DFT results

compound, space group, method, remark, hole effective mass (harmonic mean over directions) [mₑ]
Na2LiFeF6, P-3m1, AM05, doubtful, 6.293